DFT results

When C2/m β-Ga₂O₃ with 1.11% S substitution on the O sublattice (6.3×10²⁰ dopants/cm³) (periodic array of neutral dopants, site beside 3 Ga (1 of them tetrahedral), at the undoped r2SCAN lattice, no spin-orbit coupling) is calculated with LAK on r²SCAN geometries (remark: not checked against measurements), the calculated mean energy of the S p in-gap level relative to the valence band maximum is 0.31 eV, the calculated low-energy edge of the S p gap level, E − EV is 0.18 eV, the calculated E_top − E_VBM of the S p level in the gap is 0.43 eV, the occupancy of the S p level in the band gap is 100 % and the fraction of the S p level in the band gap residing on S is 29 %.